Calculated properties

- TlHBr in #71: r2SCAN with spin–orbit coupling spin-splitting energy ΔE (VB) 0.00 meV, k-linear spin-splitting coefficient of the valence band 0.00 eV Å, CB spin splitting 0.00 meV, conduction-band spin-splitting constant α 0.00 eV Å